Simulation summary

compound, space group, functional, remark, result
Rb₂NpF₆, No. 162, r2SCAN+U, -, magnetisation 0.18 T
ZrRh2Si2, I4/mmm, r²SCAN, -, elastic constant (C11) 325 GPa; elastic constant (C12) 147 GPa; elastic constant (C13) 131 GPa; elastic constant (C33) 359 GPa; elastic constant (C44) 89.9 GPa; elastic constant (C66) 148 GPa
Sr₂CaAl₉, No. 166, r²SCAN, "metallic, and in good metals electrons carry most of the heat", bulk over shear modulus 1.65; longitudinal sound speed 5.98 km/s; transverse sound speed 3.46 km/s; mean sound speed 3.84 km/s; Debye temperature 411 K; minimum lattice thermal conductivity 0.93 W/(m K)
Ba₄SrIn, No. 123, r²SCAN, -, energy of formation -0.21 eV per atom
bodieite (Bi₂(SO₄)(TeO₃)₂), -, r²SCAN, -, electron mass (at 15° from c) 1.0 m_e; electron mass (at 15° from the normal to the bc plane) 2.8 m_e; electron mass (along b) 7.1 m_e
NiRh2Te4, Fd-3m, r²SCAN, -, reflectance (450 nm) 52 %; reflectance (550 nm) 50 %; reflectance (633 nm) 54 %; reflectance (650 nm) 53 %
C₈H₁₂N₂S₄, No. 14, r2SCAN+rVV10, -, electron mass (along b) 2.0 m_e; electron mass (at 6° from [10−1]) 3.1 m_e; electron mass (at 22° from the normal to the bc plane) 6.0 m_e
Sc₄AuAlC₂, No. 187, r²SCAN, -, mean Bader charge (Sc) 1.65 e; mean Bader charge (Au) -1.08 e; mean Bader charge (Al) -1.13 e; mean Bader charge (C) -2.20 e